Computed values

We ran r2SCAN on HSE06 geometries on the Vac_Zn defect in ZnO (charge 0, spin 1, about Cs symmetry, nucleus: O with 3 Zn at 1.89 to 1.90 Å, 3.52 Å from the atom with the most spin) and found that its ¹⁷O quadrupole coupling constant is 3.48 MHz and its net spin within the atom's Voronoi cell is 0.073 electrons.

We ran r2SCAN on HSE06 geometries on the Ni_Ga defect in beta-Ga2O3 (C2/m, #12) (charge 0, spin 1/2, on the Ga site with 6 O at a mean 2.00 Å, about C1 symmetry, nucleus: O with 2 Ga at 1.81 to 1.90 Å and 1 Ni at 2.03 Å, 2.03 Å from the atom with the most spin) and found that its ¹⁷O quadrupole coupling constant is 5.07 MHz and its net spin within the atom's Voronoi cell is 0.103 electrons.

When C on O's site next to C on O's site in monoclinic HfO2 (P21/c) (charge +1, spin 1/2, on the O site with 3 Hf at a mean 2.08 Å and the O site with 3 Hf at a mean 2.08 Å, about C1 symmetry, nucleus: O with 4 Hf at 2.10 to 2.29 Å, 3.63 Å from the atom with the most spin) is calculated with r2SCAN on HSE06 geometries, the ¹⁷O quadrupole coupling constant is 0.73 MHz and the net spin within the atom's Voronoi cell is 0.017 electrons.

We ran r2SCAN on HSE06 geometries on the F_O–H_i pair in sapphire (Al2O3) (charge +1, spin 1/2, about C1 symmetry, nucleus: O with 4 Al at 1.86 to 2.00 Å and 1 H at 2.00 Å, 2.0 Å from the atom with the most spin) (remark: this charge is never the stable one) and found that its ¹⁷O quadrupole coupling constant is 2.13 MHz and its net spin within the atom's Voronoi cell is 0.069 electrons.